Simulation summary

Task: estimate the SCAN result for ordered Si$_{0.5}$Ge$_{0.5}$ (space group P6$_3$/mmc) (remark: doubtful).
Answer: DOS near E$_F$ (about ±0.2 eV) 0.333 states/eV per atom

Q: What does GGA-PBE give for RuSi$_2$ (space group Fm-3m)?
A: The DOS near E$_F$ (about ±0.2 eV) is 0.781 states/eV per atom and the average v$_F$ is 5.340 10⁵ m/s.

Q: What does r²SCAN give for ordered Zr$_{0.5}$Hf$_{0.5}$GeSi (space group C2)?
A: The DOS near E$_F$ (about ±0.2 eV) is 0.288 states/eV per atom.

Task: estimate the GGA-PBEsol result for Fe3Co3Ga2C (space group P4mm) (at 1.5 GPa).
Answer: DOS near E$_F$ (about ±0.2 eV) 0.730 states/eV per atom, degree of spin polarisation around E$_F$ -63.34 % and highest spin moment of any atom 2.406 μB

Task: estimate the r²SCAN result for body-centered cubic Ta ((110) plane strained biaxially by +4.5%, remaining dimensions unchanged).
Answer: DOS near E$_F$ (about ±0.2 eV) 1.427 states/eV per atom, average v$_F$ 5.405 10⁵ m/s, E$_{strained}$ − E$_{unstrained}$ 90.64 meV per atom and mean biaxial stress (tension positive) 16.36 GPa

Q: What does PBE+D3(BJ) give for In4S3Te3 (space group C2/m)?
A: The DOS near E$_F$ (about ±0.2 eV) is 0.170 states/eV per atom.

Task: estimate the r²SCAN result for Cu3Au-type PtNi$_3$ (with the lattice vectors of PtCu$_3$).
Answer: DOS near E$_F$ (about ±0.2 eV) 1.235 states/eV per atom, average v$_F$ 2.944 10⁵ m/s, degree of spin polarisation around E$_F$ -74.40 % and highest spin moment of any atom 0.962 μB

Q: What does r²SCAN give for a 2D slab of NbW$_3$S$_8$ (uniaxial strain of +2.4% parallel to the shortest primitive vector, no Poisson relaxation)?
A: The DOS near E$_F$ (about ±0.2 eV) is 0.256 states/eV per atom.